ferroelectric Pca2_1 Hf0.5Zr0.5O2(001) film sandwiched between Hf-terminated HfN(111) electrodes under short-circuit conditions, 8 cation planes thick, ordered alloy, rock-salt HfN strained to fit the film, abrupt single-domain model, polarization counted from cubic fluorite, polarized from bottom to top, with one O moved from the film's outermost layer into the electrode at the top interface, one per 79 Å², neutral cell, planes counted from the interface that the polarization points away from | r2SCAN+rVV10 (remark: not checked against measurements; the electrode is strained by up to 5.3%; the film became distorted at an interface) | out-of-plane polar cation-anion offset in cation plane 2 0.25 Å | out-of-plane polar cation-anion offset in cation plane 3 0.26 Å | out-of-plane polar cation-anion offset in cation plane 4 0.27 Å | out-of-plane polar cation-anion offset in cation plane 5 0.26 Å | out-of-plane polar cation-anion offset in cation plane 6 0.26 Å | out-of-plane polar cation-anion offset in cation plane 7 0.20 Å
MFM capacitor at V = 0 (film: Pca21 ZrO2 (001), both electrodes: Al (110)), 8 cation planes thick, fcc Al strained to fit the film, abrupt single-domain model, polarization counted from cubic fluorite, polarized from bottom to top, with one O moved from the film's outermost layer into the electrode at the bottom interface, one per 80 Å², neutral cell, planes counted from the interface that the polarization points away from | r2SCAN+rVV10 (remark: not checked against measurements; the electrode is strained by up to 6.5%; an electrode reconstructed) | out-of-plane polar cation-anion offset in cation plane 2 0.29 Å | out-of-plane polar cation-anion offset in cation plane 3 0.29 Å | out-of-plane polar cation-anion offset in cation plane 4 0.30 Å | out-of-plane polar cation-anion offset in cation plane 5 0.30 Å | out-of-plane polar cation-anion offset in cation plane 6 0.30 Å | out-of-plane polar cation-anion offset in cation plane 7 0.31 Å